DFT results

crystal  case  theory  remark  +1/0 trap level above the valence band edge of amorphous ZrO2 [eV]
O vacancy in the vicinity of the a-Al2O3/a-ZrO2 interface  0.5 Å from interface 2 in a-Al2O3, coordinated by 2 Al and 1 Zr  TASK  one site in one model; the same calculation in HSE06 missed its lab check  3.03